{"compound": "CdHg4SeTe4", "space_group": "R3m", "method": "SevenNet-l3i5 (machine-learned potential)", "shear modulus (Hill average) [GPa]": 11.91, "Young's modulus (Hill average) [GPa]": 32.03, "elastic constant C11 [GPa]": 55.16, "elastic constant C12 [GPa]": 26.56, "elastic constant C13 [GPa]": 22.12, "elastic constant C33 [GPa]": 57.00}
{"compound": "chalcopyrite CdGeP2", "space_group": "I-42d", "method": "r2SCAN meta-GGA", "shear modulus (Hill average) [GPa]": 39.22, "Young's modulus (Hill average) [GPa]": 100.1, "elastic constant C11 [GPa]": 113.4, "elastic constant C12 [GPa]": 53.97, "elastic constant C13 [GPa]": 58.58, "elastic constant C33 [GPa]": 100.6}
{"compound": "HfPt2Se4Te2", "space_group": "P-3m1", "method": "rVV10", "shear modulus (Hill average) [GPa]": 24.51, "Young's modulus (Hill average) [GPa]": 61.97, "elastic constant C11 [GPa]": 120.7, "elastic constant C12 [GPa]": 36.37, "elastic constant C13 [GPa]": 23.74, "elastic constant C33 [GPa]": 41.99}
{"compound": "CsFrH4Pt2Rb2", "space_group": "Amm2", "method": "PET-MAD-S 1.6 (machine-learned potential)", "shear modulus (Hill average) [GPa]": 6.00, "Young's modulus (Hill average) [GPa]": 15.98, "highest zone-centre vibration of the computed cell [cm⁻¹]": 2026, "energy of mixing from Fr3CsPt2H4 and CsRb3Pt2H4 in the Amm2 structure [meV/atom]": 6.497, "Poisson's ratio (Hill average)": 0.331, "longitudinal speed of sound in a polycrystal [km/s]": 1.985}
{"compound": "magnesium cadmium zinc selenide MgCd2ZnSe4", "space_group": "Pmm2", "method": "PET-MAD-S 1.6+D3(BJ) (machine-learned potential)", "shear modulus (Hill average) [GPa]": 18.39, "Young's modulus (Hill average) [GPa]": 49.48, "Poisson's ratio (Hill average)": 0.345, "longitudinal speed of sound in a polycrystal [km/s]": 3.937, "transverse speed of sound in a polycrystal [km/s]": 1.915, "elastic Debye temperature [K]": 216.0}
{"compound": "intermetallic IrZn6", "space_group": "Fm-3m", "method": "PET-MAD-S 1.6 (machine-learned potential)", "shear modulus (Hill average) [GPa]": 56.06, "Young's modulus (Hill average) [GPa]": 145.3, "elastic constant C11 [GPa]": 164.7, "elastic constant C12 [GPa]": 95.65, "elastic constant C44 [GPa]": 77.61, "Poisson's ratio (Hill average)": 0.296}
{"compound": "cesium rubidium vanadium nitride CsRbV2N4", "space_group": "F-43m", "method": "SevenNet-0 (machine-learned potential)", "shear modulus (Hill average) [GPa]": 30.07, "Young's modulus (Hill average) [GPa]": 82.39, "highest zone-centre vibration of the computed cell [cm⁻¹]": 905.0, "Poisson's ratio (Hill average)": 0.370, "longitudinal speed of sound in a polycrystal [km/s]": 5.832, "transverse speed of sound in a polycrystal [km/s]": 2.651}
{"compound": "intermetallic CoNi8", "space_group": "I4/mmm", "method": "EAM (force field)", "shear modulus (Hill average) [GPa]": 83.23, "Young's modulus (Hill average) [GPa]": 216.3, "elastic constant C11 [GPa]": 317.3, "elastic constant C12 [GPa]": 73.58, "elastic constant C13 [GPa]": 148.4, "elastic constant C33 [GPa]": 241.8}
{"compound": "barium gallium silicide BaGa4Si3", "space_group": "P4/mmm", "method": "PET-OMat-S (machine-learned potential)", "shear modulus (Hill average) [GPa]": 23.83, "Young's modulus (Hill average) [GPa]": 62.14, "elastic constant C11 [GPa]": 77.55, "elastic constant C12 [GPa]": 47.45, "elastic constant C13 [GPa]": 30.50, "elastic constant C33 [GPa]": 103.7}
{"compound": "intermetallic AgZrZn2", "space_group": "P4/mmm", "method": "PET-MAD-S 1.6 (machine-learned potential)", "shear modulus (Hill average) [GPa]": 33.55, "Young's modulus (Hill average) [GPa]": 90.67, "elastic constant C11 [GPa]": 120.9, "elastic constant C12 [GPa]": 103.0, "elastic constant C13 [GPa]": 83.40, "elastic constant C33 [GPa]": 132.6}
{"compound": "aluminum gallium vanadium oxide AlGaV2O8", "space_group": "Cm", "method": "MACE-MPA-0 (machine-learned potential)", "shear modulus (Hill average) [GPa]": 57.11, "Young's modulus (Hill average) [GPa]": 149.9, "highest zone-centre vibration of the computed cell [cm⁻¹]": 905.3, "energy of mixing from AlVO4 and GaVO4 in the C2/m structure [meV/atom]": 4.972, "Poisson's ratio (Hill average)": 0.313, "longitudinal speed of sound in a polycrystal [km/s]": 7.314}
{"compound": "AsCd2Li2P", "space_group": "R3m", "method": "SevenNet-l3i5 (machine-learned potential)", "shear modulus (Hill average) [GPa]": 24.74, "Young's modulus (Hill average) [GPa]": 63.82, "elastic constant C11 [GPa]": 85.03, "elastic constant C12 [GPa]": 34.63, "elastic constant C13 [GPa]": 32.23, "elastic constant C33 [GPa]": 86.93}
{"compound": "potassium arsenide (K3As)", "space_group": "P63/mmc", "method": "PET-OMAD-S (machine-learned potential)", "shear modulus (Hill average) [GPa]": 6.55, "Young's modulus (Hill average) [GPa]": 16.89, "elastic constant C11 [GPa]": 23.63, "elastic constant C12 [GPa]": 11.95, "elastic constant C13 [GPa]": 4.71, "elastic constant C33 [GPa]": 30.29}
{"compound": "intermetallic CdPt2In", "space_group": "Pmm2", "method": "PET-OMat-S (machine-learned potential)", "shear modulus (Hill average) [GPa]": 22.01, "Young's modulus (Hill average) [GPa]": 62.65, "Poisson's ratio (Hill average)": 0.423, "longitudinal speed of sound in a polycrystal [km/s]": 3.394, "transverse speed of sound in a polycrystal [km/s]": 1.240, "elastic Debye temperature [K]": 160.3}
{"compound": "scandium zinc gallium germanide Sc3ZnGa3Ge2", "space_group": "P-62m", "method": "MACE-MPA-0 (machine-learned potential)", "shear modulus (Hill average) [GPa]": 34.50, "Young's modulus (Hill average) [GPa]": 91.14, "elastic constant C11 [GPa]": 117.4, "elastic constant C12 [GPa]": 75.49, "elastic constant C13 [GPa]": 57.63, "elastic constant C33 [GPa]": 147.3}
{"compound": "Br4Cl2LuRb3", "space_group": "P-1", "method": "HISS", "shear modulus (Hill average) [GPa]": 5.64, "Young's modulus (Hill average) [GPa]": 14.81, "highest zone-centre vibration of the computed cell [cm⁻¹]": 249.5, "energy of mixing from Rb3LuCl6 and Rb3LuBr6 in the R-3 structure [meV/atom]": -6.205, "Poisson's ratio (Hill average)": 0.313, "longitudinal speed of sound in a polycrystal [km/s]": 2.409}
{"compound": "aluminum indium phosphide AlIn5P6", "space_group": "P-31m", "method": "PET-OMat-S (machine-learned potential)", "shear modulus (Hill average) [GPa]": 13.30, "Young's modulus (Hill average) [GPa]": 37.55, "highest zone-centre vibration of the computed cell [cm⁻¹]": 265.3, "Poisson's ratio (Hill average)": 0.412, "longitudinal speed of sound in a polycrystal [km/s]": 4.112, "transverse speed of sound in a polycrystal [km/s]": 1.594}
{"compound": "intermetallic Ta2NiAl3", "space_group": "P63/mmc", "method": "EAM (force field)", "remark": "doubtful: it relaxed to a cell whose proportions differ from the given one's by over 8%", "shear modulus (Hill average) [GPa]": 33.89, "Young's modulus (Hill average) [GPa]": 93.16, "elastic constant C11 [GPa]": 166.8, "elastic constant C12 [GPa]": 96.52, "elastic constant C13 [GPa]": 98.65, "elastic constant C33 [GPa]": 193.5}
{"compound": "YMgPd6", "space_group": "P4/mmm", "method": "PET-MAD-S 1.6 (machine-learned potential)", "shear modulus (Hill average) [GPa]": 46.34, "Young's modulus (Hill average) [GPa]": 123.7, "elastic constant C11 [GPa]": 165.9, "elastic constant C12 [GPa]": 102.8, "elastic constant C13 [GPa]": 107.0, "elastic constant C33 [GPa]": 158.0}
{"compound": "cesium nickel bromide Cs2NiBr5", "space_group": "I4mm", "method": "GGA-PBEsol", "shear modulus (Hill average) [GPa]": 5.48, "Young's modulus (Hill average) [GPa]": 14.11, "elastic constant C11 [GPa]": 16.43, "elastic constant C12 [GPa]": 6.81, "elastic constant C13 [GPa]": 9.09, "elastic constant C33 [GPa]": 16.68}
{"compound": "Cs2Li2SeTe", "space_group": "P4mm", "method": "PET-OMAD-S (machine-learned potential)", "shear modulus (Hill average) [GPa]": 12.14, "Young's modulus (Hill average) [GPa]": 29.89, "elastic constant C11 [GPa]": 35.97, "elastic constant C12 [GPa]": 9.49, "elastic constant C13 [GPa]": 12.30, "elastic constant C33 [GPa]": 27.14}
{"compound": "intermetallic Al2Ir", "space_group": "C2/m", "method": "PET-OMat-S (machine-learned potential)", "shear modulus (Hill average) [GPa]": 59.48, "Young's modulus (Hill average) [GPa]": 151.7, "Poisson's ratio (Hill average)": 0.275, "longitudinal speed of sound in a polycrystal [km/s]": 4.580, "transverse speed of sound in a polycrystal [km/s]": 2.550, "elastic Debye temperature [K]": 343.6}
{"compound": "ordered Sn0.5Si0.5Pb", "space_group": "R3m", "method": "PET-OMat-S (machine-learned potential)", "shear modulus (Hill average) [GPa]": 14.88, "Young's modulus (Hill average) [GPa]": 39.21, "elastic constant C11 [GPa]": 57.61, "elastic constant C12 [GPa]": 26.10, "elastic constant C13 [GPa]": 22.63, "elastic constant C33 [GPa]": 65.37}
{"compound": "AsGa4NPSb", "space_group": "I-4", "method": "PET-OMat-S (machine-learned potential)", "shear modulus (Hill average) [GPa]": 48.32, "Young's modulus (Hill average) [GPa]": 119.2, "highest zone-centre vibration of the computed cell [cm⁻¹]": 486.3, "energy of mixing from Ga4NP2As and Ga4NSb2As in the I-42m structure [meV/atom]": 14.60, "Poisson's ratio (Hill average)": 0.233, "Vickers hardness (empirical estimate) [GPa]": 7.296}